Computed values

With DFT-PBEsol, we obtain for tetragonal SnPt₂Ca (space group P4/mmm) (remark: without LO-TO splitting) a highest-frequency Γ mode without LO–TO splitting of 244 cm⁻¹.
With PET-OMat-S (machine-learned potential), we obtain for tetragonal NiPd₂RuGe₂ (space group P-4m2) (+1.5% uniaxial strain along [001]) (remark: without LO-TO splitting) a highest-frequency Γ mode without LO–TO splitting of 269 cm⁻¹.
Calculations on trigonal TiBaAs₂O₈ (space group P-3) with SevenNet-0 (machine-learned potential) (remark: without LO-TO splitting) yield a highest-frequency Γ mode without LO–TO splitting of 896 cm⁻¹.
With DFT-r2SCAN, we obtain for MnP-type vanadium(II) sulfide (+1% biaxial strain in the (001) plane) (remark: without LO-TO splitting) a highest-frequency Γ mode without LO–TO splitting of 397 cm⁻¹.
Calculations on trigonal WTa₄C₂N₃ (space group P3m1) with SevenNet-0 (machine-learned potential) (remark: without LO-TO splitting) yield a highest-frequency Γ mode without LO–TO splitting of 719 cm⁻¹.
Calculations on stannite Cu2ZnSiTe4 (space group I-42m) (-1.2% biaxial strain in the (100) plane) with DFT-PBEsol (remark: without LO-TO splitting) yield a highest-frequency Γ mode without LO–TO splitting of 348 cm⁻¹.
Calculations on rhombohedral Ag₃TeF (space group R3) with DFT-PBEsol (remark: without LO-TO splitting) yield a highest-frequency Γ mode without LO–TO splitting of 268 cm⁻¹.
With DFT-PBEsol, we obtain for trigonal KCsAsH (space group P3m1) (on the lattice of CsKPH) (remark: without LO-TO splitting) a highest-frequency Γ mode without LO–TO splitting of 1869 cm⁻¹.